Computed values

Formula	Symmetry	System	Method	Remark	Result
P2S2Se	R-3m	-	PET-OMat-S+D3(BJ) (machine-learned potential)	-	mean atomic volume 18.4 Å3/atom
Sc4AsTe2Se	I4/mmm	-	vdW-DF	-	calculated bandgap 0.00 eV
Sc3TeS2	P-3m1	-	vdW-DF	-	calculated bandgap 0.00 eV
MgO (magnesium oxide)	-	-	rev-vdW-DF2	doubtful	average nearest-neighbour interatomic distance 2.111 Å; ⟨d⟩ from the Mg site to its 2 NNs 2.111 Å
Mo2NbGe2	P4/mbm	-	MS1	doubtful: it includes the strain energy of another functional's geometry	formation enthalpy -0.13 eV/atom
Zn3Bi2S2Cl8	C2/m	-	SevenNet-l3i5+D3(BJ) (machine-learned potential)	-	isotropic shear modulus μ (Hill approximation) 13.07 GPa; Young's modulus (Voigt–Reuss–Hill average) 34.96 GPa; ν (Hill average) 0.337
Ag4InBi	F-43m	-	SevenNet-l3i5 (machine-learned potential)	without LO-TO splitting	highest Γ-point phonon frequency 197 1/cm
CoGe2 (cobalt digermanide)	C2/m	-	PBEsol	-	Debye temperature from elastic constants 391.5 K
Rh2Ni3	Immm	-	PBEsol	-	mean atomic volume 11.7 Å3/atom
In5As2P2Sb	P1	44% unlike-species pairs, P1 ordering	PBEsol	-	energy measured from that of the P1 ordering with an unlike-pair fraction of 67% 1.692 meV atom⁻¹
Ge7C	P-43m	-	PBEsol	without LO-TO splitting	highest Γ-point phonon frequency 504 1/cm
Ga3Al3N5P	Pmm2	-	r²SCAN	-	D_calc 4.446 g/cm^3; average nearest-neighbour interatomic distance 1.962 Å; a-axis lattice constant 3.270 Å; unit-cell parameter b 3.275 Å; lattice constant c 13.64 Å; ⟨d⟩ from the P site to its 4 NNs 2.247 Å